Crystal, Case, Method, Remark, Result
clean Si₀.₇₅Ge₀.₂₅(001)-(2×1) surface, "band of the Si-H stretch of SiH bonded to three Si (one mode per cell) at the reacting site after the step AsH3(g) → AsH2* + H* (at the two atoms of one dimer (bare Si and bare Si)), in-plane cell area of 2.4 nm²", DFT-PBEsol, "not checked against measurements; the product may have lower forms; rough, from few k-points", IR intensity per cell summed over both in-plane directions 19 km/mol
diamond(111) with each topmost C atom bonded to one H atom, "band of the torsion of CH3 bonded to N (the higher in wavenumber of 2 such; 3 modes per cell) at the reacting site after the step C-H* + Hf(NMe2)4 → C-Hf(NMe2)3* + HNMe2, in-plane cell area of 0.9 nm²", DFT-PBEsol, not checked against measurements; the product may have lower forms, IR intensity per cell from the dynamic dipole normal to the surface 7.2 km/mol